DFT results

r²SCAN with half a core hole gives an O atom (neighbours Ga at 1.79 Å (which has 4 O), Zn at 1.91 Å (4 O), Zn at 1.93 Å (4 O)) in amorphous InGaZnO4 (defect-free, quenched sample 5, 1 eV broadening, energy scale calibrated to ZnO's measured peak) (remark: not checked against measurements; a learned potential made the glass) a peak photoabsorption cross section in the single-peaked O K-edge spectrum of 1.26 Mb.
RPBE//r²SCAN+rVV10 gives the reaction Co(PF3)* + PF3(g) → Co(PF3)2* at the added Co atom (originally bonded to 3 Co) on Co(0001) with an adatom (1.31 nm² cell) (remark: not checked against measurements; a state may be metastable) a ligand-uptake reaction energy of -0.59 eV.
ωB97X-D3(BJ) gives the reactant complex of the gas-phase reaction Hf(CH3O)3Cp + Si(OH)(NH2)3 → Hf(OSi(NH2)3)(CH3O)2Cp + CH3OH (singlet; second reactant: a molecular model of a silanol on nitride; surface modeled: silicon nitride) a relative entropy at 298 K and 1 bar (vs. separated reactants) of -225.1 J/(mol K), a Hf–N distance for the extra bond between the two reactants of 2.44 Å, a Mayer bond order of the additional Hf–N bond between the two reactants of 0.34 and a Hirshfeld fragment charge (first reactant) of -0.09 e.
r²SCAN+rVV10 gives one Bi atom on freestanding graphene containing a 55-77 Stone-Wales defect (at the transition state for passing through) a normal distance to the central plane of the 2D layer of 0.03 Å, a net atomic charge of Bi from Bader analysis of 1.37 e, a m$_{Hirshfeld}$(Bi) of 0.33 μB, a net spin magnetization of 1 μB, a minimum Bi–C distance of 2.09 Å and an energy penalty for distorting the sheet of 11.39 eV.
PBE0-D3(BJ)//ωB97X-D3(BJ) predicts that the gas-phase dissociative ionization e⁻ + PH2(OSiMe3) → PH(OSiMe3) + H⁺ + 2 e⁻ (remark: not checked against measurements) has a thermodynamic threshold (T = 0 K) of 16.74 eV.
PBEsol on HSE06 geometries predicts that the H$_{i}$–Fe$_{Ga}$ pair in GaN (gallium mononitride) (charge 0, spin 2, about Cs symmetry, nucleus: Ga with 4 N at 1.93 to 1.96 Å, 2.75 Å from the atom with the most spin, mean of 2 alike) (remark: the isotropic part lacks core polarization) has an isotropic hf interaction constant a of ⁶⁹Ga of 6.45 MHz and a ⁶⁹Ga anisotropic hyperfine parameter b (A∥ = a + 2b) of 1.08 MHz.
r2SCAN predicts that Mo$_{i}$ in AlN (aluminium nitride) (remark: the guest may have taken a host atom's site) has a d$_{NN}$(Mo–N) at q = +5 of 1.81 Å and a d$_{NN}$(Mo–N) at q = +4 of 1.91 Å.
r²SCAN+rVV10 predicts that a free-standing (101) film of 12 cation layers cut from polar orthorhombic (Pca21) ZrO2 (polar axis c, bare, faces named by its polarization as cut) (remark: not checked against measurements; the film left that phase as it relaxed, and what it became depends on the search) has a cation Bader charge averaged over cation layer 1 (layer 1 at the positive polar face) of 2.60 e, a cation Bader charge averaged over cation layer 2 (layer 1 at the positive polar face) of 2.65 e, a cation Bader charge averaged over cation layer 3 (layer 1 at the positive polar face) of 2.68 e, a cation Bader charge averaged over cation layer 4 (layer 1 at the positive polar face) of 2.68 e, a cation Bader charge averaged over cation layer 5 (layer 1 at the positive polar face) of 2.69 e and a cation Bader charge averaged over cation layer 6 (layer 1 at the positive polar face) of 2.69 e.
r²SCAN-D4//ωB97X-D3(BJ) predicts that the gas-phase ion-pair formation e⁻ + TiCp2Me → TiCp2⁺ + CH3⁻ + e⁻ (remark: not checked against measurements) has a thermodynamic threshold (T = 0 K) of 7.92 eV.
detailed balance with unit sticking on rev-vdW-DF2 predicts that WO$_{2}$I adsorbed on the W(110) surface (remark: this method missed its lab check on binding energies; some starts fell apart, so it may be short-lived) has a log10 of the desorption rate constant in s⁻¹ at 200 °C of -38.6, a log10 of the desorption rate constant in s⁻¹ at 300 °C of -28.6 and a log10 of the desorption rate constant in s⁻¹ at 400 °C of -21.6.
PBE0-D3(BJ)//ωB97X-D3(BJ) gives the gas-phase dissociative electron attachment e⁻ + TiCp(OH) → Ti(OH) + Cp⁻ (remark: not checked against measurements; a ground state's spin is unsure) a thermodynamic threshold (T = 0 K) of 2.71 eV.
LDA on r²SCAN+rVV10 geometries predicts that Cr_Al at the 180° domain wall parallel to (21-30) in hexagonal wurtzite AlN (an IDB* with a kink every 2½ cells, whose step moves those kinks, charge 0, one defect per 82 Å² of wall) (remark: not checked against measurements; one structure has almost no gap) has an energy barrier for the domain wall to step through the defect in the easier direction of 0.816 eV, a ΔE‡ of the domain-wall step through the defect, harder direction of 0.828 eV, an overall energy barrier for the domain wall to pass the defect, easier direction of 1.214 eV and an overall energy barrier for the domain wall to pass the defect, harder direction of 1.239 eV.
rev-vdW-DF2 gives O in place of one N atom in the top plane of the N-terminated ε-TaN(10-11) surface (remark: this method missed its lab check on pure metals) a substitution energy (O taken from gaseous H2O minus H2, N returned to gaseous NH3 minus 3/2 H2) of -0.86 eV and an impurity segregation energy, E(this site) − E(same site type 4.8 Å deep) of -1.39 eV.
RPBE at r²SCAN's lattice predicts that interstitial C next to interstitial H in 4H-SiC [P63mc] (4H polytype, charge -1, C1 symmetry, local vibrational mode: the highest of 7 found about its light atoms, mainly a stretch of C-H) (remark: further local modes may be missing) has a ν$_{harm}$ of 2874 cm⁻¹.
r2SCAN gives an O atom (bonded to 1 Ga and 3 Zn; 3.43 Å from the defect) at an O vacancy (charge 0; the missing O was bonded to 1 In, 1 Ga and 2 Zn; nearest metals Ga at 1.6 Å, Zn at 1.7 Å, In at 2.4 Å, Zn at 2.6 Å and Zn at 3.3 Å) in amorphous 1:1:4 indium-gallium-zinc oxide (remark: not checked against measurements; a learned potential made the glass; with the core hole its sign may differ) an O 1s XPS binding energy shift (initial-state approximation) referenced to the mean of all O sites in the defect-free film of 0.36 eV and an O 1s binding energy shift without final-state effects, relative to the same atom in the absence of the defect of -0.17 eV.
harmonic transition-state theory on RPBE//rev-vdW-DF2 predicts that CH$_{3}$CH* → CH$_{3}$* + CH* on Al-terminated RuAl(100) has a base-10 logarithm of the forward reaction rate constant in s⁻¹ at 200 °C of -4.2, a base-10 logarithm of the forward reaction rate constant in s⁻¹ at 300 °C of -1.1, a base-10 logarithm of the forward reaction rate constant in s⁻¹ at 400 °C of 1.0 and a log₁₀(k_−1/s⁻¹), reverse step, per site with θ = 1 for each reacting adsorbate, T = 300 °C of -2.0.